Calculated properties

- AuCrSe2 (R-3m): r2SCAN and PBEsol+U frequency of the strongest IR mode 279 1/cm, IIR of the strongest band 276 km/mol, IR intensity summed over all modes 307 km/mol, highest LO frequency of the IR-active modes 311 1/cm